Computed values

| Crystal | Symmetry | System | Functional | Result |
|---|---|---|---|---|
| Sr2Mg5Ga3 | Amm2 | - | r2SCAN+D3(BJ) | average DOS within approximately ±0.4 eV of the Fermi level 0.481 states/eV per atom |
| TaGeAs | P3212 | - | HSE | average DOS within approximately ±0.4 eV of the Fermi level 0.358 states/eV per atom; arithmetic mean of the Voigt and Reuss shear moduli 84.36 GPa; E_Hill 215.4 GPa; highest zone-center phonon frequency of the computed cell 242.0 1/cm; TaGe2–TaAs2 mixing energy (P6222 endmembers as reference) 5.882 meV atom⁻¹; VRH Poisson's ratio 0.277 |
| Ru3ZnSiGe | I4/mmm | - | r²SCAN | average DOS within approximately ±0.4 eV of the Fermi level 0.581 states/eV per atom; highest zone-center phonon frequency of the computed cell 333.8 1/cm |
| PdCd | Pmma | on the lattice of PdAg | GGA-PBEsol | average DOS within approximately ±0.4 eV of the Fermi level 0.284 states/eV per atom; intraband plasma frequency ωp (isotropic average) 7.327 eV; directionally averaged resistivity–mean free path product 9.985 10⁻¹⁶ Ω m² |